DFT results

When tantalum at the coincidence-lattice interface of iridium (111) with the nitrogen-terminated (111) face of TiN (most stable interstitial site, one solute atom per 1.02 nm², matched at 16:13 surface cells, rotated by 13.9°, TiN strained by 0.8% and 0.8%) is calculated with r²SCAN (remark: not checked against measurements; an idealized interface, with no sites tried inside the TiN), the segregation energy from a substitutional site in bulk Ir (negative if bound) is -1.21 eV.
When Co at the Ir/α-Al2O3 coincidence phase boundary, (111) plane of Ir against the Al-terminated (0001) plane of α-Al2O3 (one solute atom per 0.77 nm², matched at 3:1 surface cells, rotated by 30°, Al2O3 strained by -1.1% and -1.1%) is calculated with GGA-PBEsol (remark: not checked against measurements; an idealized interface, with no sites tried inside the Al2O3; the cell's two interfaces act on each other across the thin layer), the segregation energy from a substitutional site in bulk Ir (negative if bound) (most stable site) is -0.28 eV.